DFT results

LDA run on orthorhombic PtSi(001) surface in Pnma, d_slab = 8.9 Å finished: E_vac − EF = 5.0 eV [expt.: PtSi (Pnma): work function = 4.97 eV]
HSE06+BSE run on bronze-phase TiO₂ finished: lowest direct exciton binding energy = 0.557 eV, lowest bright exciton energy = 4.073 eV, real part of the complex refractive index at 589 nm with excitonic effects = 2.458 [expt.: TiO2 (phase not stated): refractive index = 2.586; TiO2 (rutile, P42/mnm): exciton binding energy = 4 meV]
r²SCAN+SOC run on Ag₂ZnGeTe₄ in I4̄2m, neutral Vac(Zn), calculated in a cell of 32 atoms finished: electronic DOS in a window of about ±0.4 eV centered on the Fermi energy = 0.347 states/eV per atom
HSE06 run on MnNiSe₂ in P3̄m1 (remark: doubtful) finished: maximum spin magnetic moment on a single atom = 4.400 Bohr magnetons
MACE-MPA-0 (machine-learned potential) run on LaScV2O8 in I-4m2 finished: frequency of the highest optical mode at Γ in the computed cell = 887.2 1/cm, LaVO₄–ScVO₄ mixing energy (I41/amd endmembers as reference) = 52.54 meV per atom
r²SCAN run on Sc8Ta in I4/mmm, (001) surface, 6.7 Å film finished: avg. NN distance rNN = 2.966 angstrom, slab thickness between the outermost nuclei = 4.633 angstrom, minimum interatomic distance = 2.871 angstrom
HSE06 run on Mg2AlGa3S4Se4 in P1 finished: mean separation ⟨d⟩ between aluminum and its 4 closest neighbors = 2.327 angstrom
r²SCAN run on YCuS₂ in P2₁/c, neutral Vac(Cu), 32 atoms per supercell, pure elements as reference finished: defect formation energy = 0.6 eV
DD-RSH-CAM run on 21R-SiC finished: calculated largest gap near EF = 3.013 eV, calculated energy separation between the highest filled and lowest empty states = 3.013 eV [expt.: band gap = 2.86 eV (21R, exciton energy gap, at 4.2 or 6 K)]
r²SCAN+rVV10 run on Sr₃NiAu(110) surface in C2/m, d_slab = 12.0 Å finished: surface energy γ = 0.8 J m-2
BEEF-vdW run on Ag₄Cu in C2/m (remark: doubtful: it includes the strain energy of another functional's geometry) finished: formation enthalpy = 0.1 eV atom⁻¹
HSE06 run on Zr₈C₅N₃ in R3̄m finished: formation enthalpy = -1.4 eV atom⁻¹